{"compound": "H-covered 2×2 InP(001) surface", "system": "neutral Sb atom on P's site, 1 H/dimer, cell area 1.39 nm²", "method": "HSE06-D3(BJ)//r2SCAN+rVV10", "remark": "r2SCAN+rVV10 missed its lab check", "segregation energy from the ninth atomic layer to the top atomic layer (a covered site) (negative if favourable) [eV]": 0.03, "segregation energy from the ninth atomic layer to the top atomic layer (a threefold site next to one anion) (negative if favourable) [eV]": -0.65, "segregation energy from the ninth atomic layer to the third atomic layer (negative if favourable) [eV]": -0.51, "segregation energy from the ninth atomic layer to the fifth atomic layer (negative if favourable) [eV]": -0.04, "segregation energy from the ninth atomic layer to the seventh atomic layer (negative if favourable) [eV]": -0.11}
{"compound": "H-covered 2×2 InP(001) surface", "system": "neutral Si atom on P's site, 1 H/dimer, cell area 1.39 nm²", "method": "rev-vdW-DF2//r2SCAN+rVV10", "remark": "r2SCAN+rVV10 missed its lab check", "segregation energy from the ninth atomic layer to the top atomic layer (a covered site) (negative if favourable) [eV]": -0.89, "segregation energy from the ninth atomic layer to the top atomic layer (a threefold site next to one anion) (negative if favourable) [eV]": -0.38, "segregation energy from the ninth atomic layer to the third atomic layer (negative if favourable) [eV]": -0.58, "segregation energy from the ninth atomic layer to the fifth atomic layer (negative if favourable) [eV]": -0.08, "segregation energy from the ninth atomic layer to the seventh atomic layer (negative if favourable) [eV]": -0.09}
{"compound": "H-covered 2×2 InP(001) surface", "system": "neutral N atom on P's site, 1 H/dimer, cell area 1.39 nm²", "method": "ωB97M-V//r2SCAN+rVV10", "remark": "r2SCAN+rVV10 missed its lab check", "segregation energy from the ninth atomic layer to the top atomic layer (a covered site) (negative if favourable) [eV]": -0.66, "segregation energy from the ninth atomic layer to the top atomic layer (a threefold site next to one anion) (negative if favourable) [eV]": -0.26, "segregation energy from the ninth atomic layer to the third atomic layer (negative if favourable) [eV]": -0.61, "segregation energy from the ninth atomic layer to the fifth atomic layer (negative if favourable) [eV]": -0.03, "segregation energy from the ninth atomic layer to the seventh atomic layer (negative if favourable) [eV]": -0.17}
{"compound": "H-covered 2×2 GaP(001) surface", "system": "neutral C atom on P's site, 1 H/dimer, cell area 1.18 nm²", "method": "rev-vdW-DF2//r2SCAN+rVV10", "remark": "r2SCAN+rVV10 missed its lab check", "segregation energy from the ninth atomic layer to the top atomic layer (a covered site) (negative if favourable) [eV]": -0.36, "segregation energy from the ninth atomic layer to the top atomic layer (a threefold site next to one anion) (negative if favourable) [eV]": 0.24, "segregation energy from the ninth atomic layer to the third atomic layer (negative if favourable) [eV]": -0.31, "segregation energy from the ninth atomic layer to the fifth atomic layer (negative if favourable) [eV]": -0.04, "segregation energy from the ninth atomic layer to the seventh atomic layer (negative if favourable) [eV]": -0.08}
{"compound": "H-covered 2×2 InP(001) surface", "system": "neutral C atom on P's site, 1 H/dimer, cell area 1.39 nm²", "method": "r2SCAN+rVV10", "remark": "this method missed its lab check; a carrier lies partly on the slab's underside", "segregation energy from the ninth atomic layer to the top atomic layer (a covered site) (negative if favourable) [eV]": -0.91, "segregation energy from the ninth atomic layer to the top atomic layer (a threefold site next to one anion) (negative if favourable) [eV]": -0.32, "segregation energy from the ninth atomic layer to the third atomic layer (negative if favourable) [eV]": -0.35, "segregation energy from the ninth atomic layer to the fifth atomic layer (negative if favourable) [eV]": -0.09, "segregation energy from the ninth atomic layer to the seventh atomic layer (negative if favourable) [eV]": -0.10}